Calculated properties

(2×1) Si(100) with H on every dimer atom, one each, after 0.8 nm⁻² of the H is displaced by I, removal of one surface atom as SiI(g), in-plane supercell area: 1.18 nm2 | RPBE//r2SCAN+rVV10 (remark: not checked against measurements; an upper bound) | removal energy at the easiest site found, with any ligands taken from the surface: 5.27 eV